Computed values

At the DFT (LDA) level, a (010)-oriented anticotunnite Na2S surface (film thickness 8.6 Å) (remark: doubtful: it includes the strain energy of another functional's geometry) shows a surface energy γ of 0.5 J m-2.